Simulation summary

When Re_3 on single-layer WSe2 (lowest-energy structure found, unreacted with the surface) is calculated with rev-vdW-DF2 (remark: the same calculation in r2SCAN+rVV10 missed its lab check; rests on an intact structure that is metastable against reacting with the surface), the energy gain per atom on clustering of isolated adatoms (positive if clustering is favourable) is 2.74 eV, the energy cost of splitting off one atom as an isolated adatom is 4.12 eV, the formation energy per metal atom (reference: bulk metal) is 4.40 eV and the mean adsorption energy per atom relative to free atoms (positive = exothermic) is 3.68 eV.

When 3-atom rhodium cluster on the (111) surface of silicon, each top Si atom capped by one H (most stable structure found, including reactions with the surface) is calculated with r2SCAN+rVV10 (remark: this method missed its lab check; it reacts with the surface, and a lower structure may well be missing), the energy gain per atom on clustering of isolated adatoms (positive if clustering is favourable) is 0.62 eV, the formation energy per metal atom (reference: bulk metal) is 0.59 eV and the mean adsorption energy per atom relative to free atoms (positive = exothermic) is 5.20 eV.

When Sn_6 on clean tetragonal W2N(001) (β-Mo2N structure) (lowest-energy structure found, unreacted with the surface) is calculated with r2SCAN+rVV10 (remark: this method missed its lab check; the program warned about an electronic state; the slab's magnetism may be an artefact; the surface is metastable, as it has a lower form), the energy gain per atom on clustering of isolated adatoms (positive if clustering is favourable) is -0.42 eV, the energy cost of splitting off one atom as an isolated adatom is -1.06 eV, the mean adsorption energy per atom relative to free atoms (positive = exothermic) is 4.52 eV, the energy to split into supported clusters of 4 and 2 atoms is -0.22 eV and the energy to split into supported clusters of 3 and 3 atoms is -0.43 eV.

We ran GGA-PBEsol on Ag6 cluster on Ta(110) (lowest-energy structure found, unreacted with the surface) (remark: the same calculation in r2SCAN+rVV10 missed its lab check) and found that its energy gain per atom on clustering of isolated adatoms (positive if clustering is favourable) is 0.04 eV, its energy cost of splitting off one atom as an isolated adatom is -0.01 eV, its formation energy per metal atom (reference: bulk metal) is -0.30 eV, its mean adsorption energy per atom relative to free atoms (positive = exothermic) is 3.39 eV, its energy to split into supported clusters of 4 and 2 atoms is 0.03 eV and its energy to split into supported clusters of 3 and 3 atoms is 0.04 eV.

We ran rev-vdW-DF2 on a cluster of 2 Ti atoms on the bare InP(110) surface (most stable structure found, including reactions with the surface) (remark: the same calculation in r2SCAN+rVV10 missed its lab check; an atom lies within the surface; it reacts with the surface, and a lower structure may well be missing) and found that its energy gain per atom on clustering of isolated adatoms (positive if clustering is favourable) is 0.30 eV, its formation energy per metal atom (reference: bulk metal) is 0.30 eV and its mean adsorption energy per atom relative to free atoms (positive = exothermic) is 5.09 eV.

We ran rev-vdW-DF2 on a supported cluster of 4 tungsten atoms on bare β-Si3N4(0001) (lowest-energy structure found, unreacted with the surface) (remark: the same calculation in r2SCAN+rVV10 missed its lab check; the surface is metastable, as it has a lower form) and found that its energy gain per atom on clustering of isolated adatoms (positive if clustering is favourable) is 0.12 eV, its energy cost of splitting off one atom as an isolated adatom is -0.23 eV, its formation energy per metal atom (reference: bulk metal) is 1.55 eV and its mean adsorption energy per atom relative to free atoms (positive = exothermic) is 7.18 eV.

We ran r2SCAN+rVV10 on Au_6 adsorbed on NH-for-N substituted TiN(111) (the next N layer fully replaced by NH) (lowest-energy structure found, unreacted with the surface) (remark: this method missed its lab check; a larger cell may hold a lower, longer shape; an idealized termination) and found that its energy gain per atom on clustering of isolated adatoms (positive if clustering is favourable) is 0.79 eV, its energy cost of splitting off one atom as an isolated adatom is 1.19 eV, its formation energy per metal atom (reference: bulk metal) is 1.31 eV, its mean adsorption energy per atom relative to free atoms (positive = exothermic) is 2.51 eV, its energy to split into supported clusters of 4 and 2 atoms is 1.76 eV and its energy to split into supported clusters of 3 and 3 atoms is 1.23 eV.

When Mo6 cluster on Co(0001) (lowest-energy structure found, unreacted with the surface) is calculated with r2SCAN+rVV10 (remark: this method missed its lab check; a larger cell may hold a lower, longer shape; rests on an intact structure that is metastable against reacting with the surface), the energy gain per atom on clustering of isolated adatoms (positive if clustering is favourable) is 1.21 eV, the energy cost of splitting off one atom as an isolated adatom is 1.90 eV, the formation energy per metal atom (reference: bulk metal) is 1.39 eV, the mean adsorption energy per atom relative to free atoms (positive = exothermic) is 4.59 eV, the energy to split into supported clusters of 4 and 2 atoms is 1.43 eV and the energy to split into supported clusters of 3 and 3 atoms is 1.60 eV.